First-principles data

[HSE06 on r2SCAN+rVV10 geometries] Hf0.5Zr0.5O2 (polar orthorhombic Pca2₁) doped with Y on 6.25% of the cation sublattice and charge-balanced by vacancies on 1.56% of O sites, epitaxially strained to the (111) plane of the polar phase at -1% biaxial strain, in its own lowest-energy orientation, single Hf15Zr15Y2O63 SQS (remark: not checked against measurements): ΔE vs. polar Pca21 film = 0.0 meV per formula unit
[r2SCAN+rVV10] Sc-doped tetragonal (P42/nmc) ZrO2 with Sc on 6.25% of cation sites and compensating vacancies on 1.56% of O sites, epitaxially strained to the (111) plane of the polar phase at -3% biaxial strain, in its own lowest-energy orientation, single Zr30Sc2O63 SQS (remark: this method missed its lab check; the tetragonal cell is distorted, and is tetragonal only on average): ΔE vs. polar Pca21 film = -46.8 meV per formula unit